Calculated properties

Compound  Space group  System  Functional  Result
rhombohedral Sb2Te3  -  O interstitial  HSE06  distance from the O atom to its nearest neighbour, Te (charge 0) 1.94 Å; distance from the O atom to its nearest neighbour, Sb (charge -2) 2.13 Å
trigonal Te  P3_121, no. 152  O interstitial  HSE06  distance from the O atom to its nearest neighbour, Te (charge 0) 1.96 Å